Calculated properties

| Compound | Case | Method | Remark | Result |
|---|---|---|---|---|
| amorphous Al2O3 with 7.2 OH per 100 Å² of surface | reaction O-H* + MoCl5 → O-MoCl4* + HCl at a full inhibitor layer of FC6H4NH2 (bound by FC6H4NH2 + OH* → C6H5NF* + H2O; 3.6 per nm²), 1.11 nm² slab cell, gas phase at 10 Pa | transition-state theory on optB88-vdW//r2SCAN+rVV10 | not checked against measurements; from a constrained structure, not a true saddle; one patch of a glass that a learned potential made; the adsorbed precursor is ionized, so this holds only at about one per cell; the slab has a lower form; with estimated vibrations | log10 of the rate constant of the reaction from the adsorbed state in s⁻¹ (400 °C) -1.6 |
| amorphous TiO2 with 4.1 OH per nm², functionalized through O-H* + Mo(cht)(CO)3 → O-Mo(CO)3(cht·H)*, cht = cycloheptatriene | reaction Mo(CO)3(cht·H)* + H2 → MoH(CO)3* + cht·H2, 1.46 nm² slab cell, gas phase at 10 Pa | transition-state theory on HSE06-D3(BJ)//r2SCAN+rVV10 | not checked against measurements; one patch of a glass that a learned potential made; with estimated vibrations | log10 of the rate constant of the reaction from the adsorbed state in s⁻¹ (250 °C) 2.2 |
| Co native oxide surface model: wurtzite CoO(0001), 5.7 OH/nm², all bridging | reaction C3H9Si* + H2O → C3H10OSi + H* at a full inhibitor layer of (dimethylamino)trimethylsilane (bound by SiMe3(NMe2) + H* → SiC3H9* + C2H7N; 2.8 per nm²), 1.40 nm² slab cell, gas phase at 10 Pa | transition-state theory on optB88-vdW//r2SCAN+rVV10 | r2SCAN+rVV10 missed its lab check on layers' densities and losses; a higher saddle may lie on the way; a lower path may exist; includes a rearrangement of the surface; the saddle covers only part of the step; this method nearly closes the oxide's gap; with estimated vibrations | log10 of the rate constant of the reaction from the adsorbed state in s⁻¹ (250 °C) 0.4 |
| amorphous HfO2 with 6.7 OH per 100 Å² of surface | reaction HfCl4 → HfCl3* + Cl* at a full inhibitor layer of 1,2-ethanedithiol (bound by ethanedithiol + OH* → C2H5S2* + H2O; 3.3 per nm²), 1.19 nm² slab cell, gas phase at 10 Pa | transition-state theory on rev-vdW-DF2//r2SCAN+rVV10 | not checked against measurements; one patch of a glass that a learned potential made; with estimated vibrations | log10 of the rate constant of the reaction from the adsorbed state in s⁻¹ (250 °C) 1.7 |
| hydroxylated wurtzite ZnO(0001), with 5.6 bridging OH per nm² | reaction Ru(tmm)(CO)3 → Ru(tmm)(CO)2* + CO (Ru(tmm)(CO)3 = tricarbonyl(trimethylenemethane)ruthenium) at a full inhibitor layer of (dimethylamino)trimethylsilane (bound by SiMe3(NMe2) + H* → SiC3H9* + C2H7N; 2.8 per nm²), less one molecule per cell,, 1.44 nm² cell, gas at 10 Pa | transition-state theory on rev-vdW-DF2//r2SCAN+rVV10 | not checked against measurements; from a constrained structure, not a true saddle; the polar slab has an unscreened field; with estimated vibrations | log10 of the rate constant of the reaction from the adsorbed state in s⁻¹ (250 °C) -4.6 |
| clean Ru(0001) surface | reaction Ru(tmm)(CO)3 → C7H5O3Ru* + H* (by C-H scission; Ru(tmm)(CO)3 = tricarbonyl(trimethylenemethane)ruthenium) at a full inhibitor layer of acetone (bound by acetone → C3H5O* + ½ H2; 4.4 per nm²), less one molecule per cell,, 1.57 nm² slab cell, gas phase at 10 Pa | transition-state theory on optB88-vdW//r2SCAN+rVV10 | not checked against measurements; a lower path may exist; an unconfirmed saddle; the inhibitors move aside, over an unknown barrier; with estimated vibrations | log10 of the rate constant of the reaction from the adsorbed state in s⁻¹ (250 °C) 4.4 |
| clean Cu(100) surface | reaction [C6H5N]H* + Hf(NMe2)4 → [C6H5N]Hf(NMe2)3* + HNMe2 (Hf(NMe2)4 = tetrakis(dimethylamido)hafnium) at a full inhibitor layer of aniline (bound by aniline → C6H6N* + ½ H2; 3.9 per nm²), less one molecule per cell,, 1.01 nm² slab cell, gas phase at 10 Pa | transition-state theory on rev-vdW-DF2//r2SCAN+rVV10 | not checked against measurements; with estimated vibrations | log10 of the rate constant of the reaction from the adsorbed state in s⁻¹ (250 °C) -2.7 |
| clean W(110) surface | reaction [C8H17S]* + HfCl4 → Cl* + [C8H17S]HfCl3 at a full inhibitor layer of 1-octanethiol (bound by OctSH → C8H17S* + ½ H2; 6.1 per nm²), 1.48 nm² slab cell, gas phase at 10 Pa | transition-state theory on optB88-vdW//r2SCAN+rVV10 | not checked against measurements; from a constrained structure, not a true saddle; the top may be a constrained point on the way into the layer; with estimated vibrations | log10 of the rate constant of the reaction from the adsorbed state in s⁻¹ (250 °C) -42.3 |